Simulation summary

formula & symmetry & method & remark & result \\
\hline
LaCuOS & P4/nmm, tetragonal & r2SCAN meta-GGA & - & GH 44.18 GPa; VRH Young's modulus 114.0 GPa; c11 183.6 GPa; c12 50.40 GPa; c13 61.53 GPa \\
Sr2TaNO3 & Cmcm & MACE-MPA-0 (machine-learned potential) & - & GH 63.06 GPa; VRH Young's modulus 161.1 GPa; Poisson's ratio (Voigt–Reuss–Hill average) 0.277; longitudinal wave velocity of the polycrystalline aggregate 5.582 km/s; shear sound speed (polycrystalline) 3.099 km/s; Debye temperature from elastic constants 415.7 K \\
LaCuSe2 & C2/m, monoclinic & DFT (PBEsol) & - & GH 20.32 GPa; VRH Young's modulus 54.39 GPa; Poisson's ratio (Voigt–Reuss–Hill average) 0.338; longitudinal wave velocity of the polycrystalline aggregate 3.722 km/s; shear sound speed (polycrystalline) 1.841 km/s \\
V2TaNbC4 & Pmmm, orthorhombic & PET-OMAD-S (machine-learned potential) & - & GH 145.3 GPa; VRH Young's modulus 372.4 GPa; Poisson's ratio (Voigt–Reuss–Hill average) 0.282; longitudinal wave velocity of the polycrystalline aggregate 7.376 km/s; shear sound speed (polycrystalline) 4.065 km/s; Debye temperature from elastic constants 625.9 K \\
Mn4Pt3Ni & P4/mmm, tetragonal & MACE-MPA-0 (machine-learned potential) & - & GH 62.23 GPa; VRH Young's modulus 167.5 GPa; c11 236.9 GPa; c12 124.3 GPa; c13 174.0 GPa; c33 218.4 GPa \\
Ta2CuAl3 & R-3m & EAM (force field) & doubtful: it relaxed to a cell whose proportions differ from the given one's by over 8% & GH 33.13 GPa; VRH Young's modulus 90.77 GPa; c11 154.2 GPa; c12 91.31 GPa; c13 93.57 GPa; c33 186.5 GPa \\
Ra2BaSr3Se6 & Cm, monoclinic & PET-MAD-S 1.6 (machine-learned potential) & - & GH 24.19 GPa; VRH Young's modulus 60.07 GPa; Γ-point frequency of the computational cell's topmost phonon branch 180.5 cm^-1; energy relative to the composition-weighted average of RaSr2Se3 and RaBa2Se3 in their P-3m1 forms 4.807 meV per atom; Poisson's ratio (Voigt–Reuss–Hill average) 0.242; longitudinal wave velocity of the polycrystalline aggregate 3.665 km/s \\
CaPb2WO6 & C2/m, monoclinic & MACE-MPA-0 (machine-learned potential) & - & GH 37.35 GPa; VRH Young's modulus 100.4 GPa; Γ-point frequency of the computational cell's topmost phonon branch 764.7 cm^-1; Poisson's ratio (Voigt–Reuss–Hill average) 0.344; longitudinal wave velocity of the polycrystalline aggregate 4.363 km/s; shear sound speed (polycrystalline) 2.129 km/s \\
MgCo2In & Fm-3m, cubic & SevenNet-l3i5 (machine-learned potential) & - & GH 28.16 GPa; VRH Young's modulus 78.17 GPa; c11 133.5 GPa; c12 107.4 GPa; c44 46.76 GPa; Poisson's ratio (Voigt–Reuss–Hill average) 0.388 \\
Al4N3P & P-43m & PET-OMat-S (machine-learned potential) & - & GH 82.63 GPa; VRH Young's modulus 210.4 GPa; c11 225.9 GPa; c12 119.1 GPa; c44 110.7 GPa; Poisson's ratio (Voigt–Reuss–Hill average) 0.273 \\
Ba4AuGa & P4/mmm, tetragonal & HSE06 hybrid DFT & - & GH 9.41 GPa; VRH Young's modulus 23.47 GPa; c11 38.72 GPa; c12 8.10 GPa; c13 7.85 GPa; c33 20.12 GPa \\
CoNiIn2 & P4/mmm, tetragonal & PET-OMat-S (machine-learned potential) & - & GH 38.42 GPa; VRH Young's modulus 103.7 GPa; c11 138.5 GPa; c12 101.8 GPa; c13 103.6 GPa; c33 140.4 GPa \\
TaNi5 & Cmmm, orthorhombic & MACE-MPA-0 (machine-learned potential) & - & GH 96.85 GPa; VRH Young's modulus 252.2 GPa; Poisson's ratio (Voigt–Reuss–Hill average) 0.302; longitudinal wave velocity of the polycrystalline aggregate 5.571 km/s; shear sound speed (polycrystalline) 2.967 km/s; Debye temperature from elastic constants 431.9 K \\
PbZn2HgSe2Te2 & Cm, monoclinic & PET-OMat-S (machine-learned potential) & - & GH 9.41 GPa; VRH Young's modulus 24.98 GPa; Poisson's ratio (Voigt–Reuss–Hill average) 0.327; longitudinal wave velocity of the polycrystalline aggregate 2.399 km/s; shear sound speed (polycrystalline) 1.217 km/s; Debye temperature from elastic constants 129.2 K \\
SrGeBr6 & Fm-3m, cubic & BEEF-vdW & - & GH 5.35 GPa; VRH Young's modulus 14.53 GPa; c11 40.92 GPa; c12 5.12 GPa; c44 1.63 GPa \\
Al4PAs3 & Pmm2 & DFT (PBEsol) & - & GH 41.04 GPa; VRH Young's modulus 104.3 GPa; Poisson's ratio (Voigt–Reuss–Hill average) 0.271; hardness (Vickers, empirical estimate) 6.197 GPa; longitudinal wave velocity of the polycrystalline aggregate 6.196 km/s \\
Ta4GaC2As & P-6m2 & MACE-MPA-0 (machine-learned potential) & - & GH 104.6 GPa; VRH Young's modulus 268.9 GPa; c11 357.1 GPa; c12 136.1 GPa; c13 154.9 GPa; c33 278.5 GPa \\
Ga2AlBAs4 & R3m, rhombohedral & GFN1-xTB (tight binding) & - & GH 31.91 GPa; VRH Young's modulus 83.90 GPa; c11 117.2 GPa; c12 57.59 GPa; c13 44.84 GPa; c33 151.0 GPa \\
In3BP2Sb2 & Cm, monoclinic & PET-OMAD-S (machine-learned potential) & - & GH 23.58 GPa; VRH Young's modulus 62.30 GPa; Poisson's ratio (Voigt–Reuss–Hill average) 0.321; hardness (Vickers, empirical estimate) 3.561 GPa; longitudinal wave velocity of the polycrystalline aggregate 4.043 km/s; shear sound speed (polycrystalline) 2.076 km/s \\
ZrAuPb & P-6m2 & HSE06 hybrid DFT & - & GH 36.81 GPa; VRH Young's modulus 98.93 GPa; c11 170.7 GPa; c12 111.1 GPa; c13 67.01 GPa; c33 138.1 GPa \\
In4P3Sb & I-42m & GFN1-xTB (tight binding) & - & GH 17.66 GPa; VRH Young's modulus 48.44 GPa; c11 80.01 GPa; c12 54.80 GPa; c13 54.86 GPa; c33 78.08 GPa \\
MgAs2O6 & P-31m, trigonal & DFT-LDA & - & GH 91.21 GPa; VRH Young's modulus 228.8 GPa; c11 379.6 GPa; c12 146.8 GPa; c13 62.68 GPa \\
CaMgAl2 & Fm-3m & DFT (PBEsol) & - & GH 20.50 GPa; VRH Young's modulus 53.30 GPa; c11 56.69 GPa; c12 38.36 GPa; c44 34.82 GPa; Poisson's ratio (Voigt–Reuss–Hill average) 0.300 \\
Cd4Zn2STe5 & P3m1, trigonal & PET-OMat-S+D3(BJ) (machine-learned potential) & - & GH 12.98 GPa; VRH Young's modulus 35.36 GPa; c11 58.99 GPa; c12 33.40 GPa; c13 30.48 GPa; c33 80.59 GPa \\